Simulation summary

interstitial H near the interface of Al2O3 on cation-terminated In0.5Ga0.5As(001), 0.6 Å into the amorphous Al2O3 from interface 1, the upper cation-terminated (001) face of In0.5Ga0.5As against Al2O3, bonded to 1 O at charge +1, bonded to 1 O at charge -1 | hybrid DFT (HSE06) (remark: one site in one model; one charge is only metastable; the H stays a proton, with its electrons on the stack's own atoms; not converged with the cell's size; this method missed its lab check; includes rebonding) | defect transition level above the valence band of In0.5Ga0.5As for charge 0 → +1, without lattice relaxation after the transition 0.95 eV | E(q = +1, geometry of q = 0) − E(q = +1, relaxed geometry) 0.77 eV | configuration coordinate displacement ΔQ for the +1/0 transition 13.6 amu^½ Å